hydroxylated monoclinic HfO₂(1̄11) surface (2.3 terminal OH/nm², 2.3 bridging OH/nm²), Hf atom (in C4H13HfN2; bonded to H and 2 N, and to 2 O of the surface) of the adsorbed product of the step O-Hf(NMe2)3* → O-HfH(NMe2)2* + MeN=CH2 (earlier: Hf(NMe2)4 binds at O-H and loses NMe2 as HNMe2), at a coverage of 0.76/nm² / HSE06 ΔSCF on r2SCAN+rVV10 geometries (remark: its lab check passed, but had no case like this; the product may have lower forms; less sure for a transition metal in a compound) / Hf 4f7/2 CLS relative to the substrate component: -0.75 eV
α-cristobalite SiO2(101) with 4.9 single silanols per nm², Hf atom (in C3H9HfO3; bonded to 3 O, and to 2 O of the surface) of the adsorbed product of the step O-H* + Hf(OMe)4 → O-Hf(OMe)3* + MeOH, coverage 0.61 per nm² / HSE06 ΔSCF on r2SCAN+rVV10 geometries (remark: not checked against measurements; the product may have lower forms; less sure for a transition metal in a compound) / core-level Hf 4f7/2 binding-energy shift (relative to Hf bonded to 4 O in gaseous Hf(OMe)4): 0.72 eV